Calculated properties

scalar-relativistic r2SCAN run on F–Br pair (neutral atoms, isolated), lowest-lying state found, rV(r)/(Z_1Z_2) in atomic units (remark: not checked against measurements) finished: screening function Φ(R = 0.45 Å) = 0.0871, screening function Φ(R = 0.5 Å) = 0.0717, screening function Φ(R = 0.6 Å) = 0.0499, screening function Φ(R = 0.7 Å) = 0.0345, screening function Φ(R = 0.8 Å) = 0.0228, screening function Φ(R = 0.9 Å) = 0.0145
rev-vdW-DF2//r2SCAN+rVV10 run on adsorbed W(CO)6 on alpha-cristobalite SiO2(101), 4.9 single SiOH/nm², associative (non-dissociative) adsorption at 0.61 nm⁻² (remark: the same calculation in r2SCAN+rVV10 missed its lab check) finished: energy of adsorption, negative when adsorption is favorable = -0.44 eV
r2SCAN on r2SCAN+rVV10 geometries run on PSG with a 1:8 P:Si atomic ratio (modeled as Si32P4O74), one CH4 molecule, most stable site in a single supercell, center 3.07 Å from the nearest unperturbed host atom, shortest guest–host distance d(H–O) = 2.73 Å (remark: not checked against measurements; the glass is a bond-switching model) finished: solution energy (relative to the free gas, negative if bound) = -0.04 eV
harmonic transition-state theory on RPBE//rev-vdW-DF2 run on CH3OH* dissociation to CH3O* + H* on F/Mo(110) with 10.7 F atoms/nm², A = 1.12 nm² (remark: the layer has a lower arrangement that the search missed; the barrier may be too high, as the path starts above the reactants' lowest state; counts from the reactant's rearranged layer; the top may be too high, as its layer is in a higher form than the reactant's; any barrier to entering the layer is left out) finished: log10 of the unblocked reaction probability per gas-surface encounter at 300 °C (no blocking by the layer) = -11.0